Simulation summary

Compound, Symmetry, System, Functional, Remark, Result
Ge3Si3N8, Imm2, +2.25% shear strain between [001] and [010], GGA-PBE, -, reciprocal of the direction-averaged inverse hole effective mass 0.785 mₑ; strain energy Es 3.828 meV atom⁻¹; shear stress 5.851 GPa
α-MgCl2, R-3m, -, MACE-MPA-0+D3(BJ) (machine-learned potential), without LO-TO splitting, ω_max(Γ) 325 cm^-1
Ba8Sb4OH2, I4/mmm, -, MACE-MPA-0 (machine-learned potential), -, V/N 35.1 Å3/atom
Nb2RuNiSi2, R-3m, -, vdW-DF-cx, -, calculated E_gap 0.00 eV